Simulation summary

QSGW gives SnZrO3 (R-3, #148) a minimum vertical gap E_g,dir in qsGW of 5.41 eV.
QSGW predicts that InAl2N3 (Cmc21) has a minimum vertical gap E_g,dir in qsGW of 4.64 eV.
QSGW gives AlZn2CuTe4 (I-42m, #121) a minimum vertical gap E_g,dir in qsGW of 2.95 eV.
QSGW predicts that MgMoN2 (P63/mmc) has a minimum vertical gap E_g,dir in qsGW of 2.39 eV.
QSGW predicts that B3 magnesium sulfide has a minimum vertical gap E_g,dir in qsGW of 6.33 eV.
QSGW predicts that Zr3HfO8 (I-42m, #121) has a minimum vertical gap E_g,dir in qsGW of 7.49 eV.
QSGW predicts that InAsSe (Pnma, #62) has a minimum vertical gap E_g,dir in qsGW of 1.52 eV.
QSGW predicts that BiLiS2 (R-3m, #166) has a minimum vertical gap E_g,dir in qsGW of 2.34 eV.
QSGW gives Bi2BaO4 (C2/m, #12) a minimum vertical gap E_g,dir in qsGW of 5.21 eV.
QSGW predicts that Ca3BN3 (P4/mmm, #123) has a minimum vertical gap E_g,dir in qsGW of 2.51 eV.
QSGW gives Pt2TlSe3 (P-3m1, #164) a minimum vertical gap E_g,dir in qsGW of 0.99 eV.
QSGW gives Ba2ZnN2 (I4/mmm) a minimum vertical gap E_g,dir in qsGW of 2.29 eV.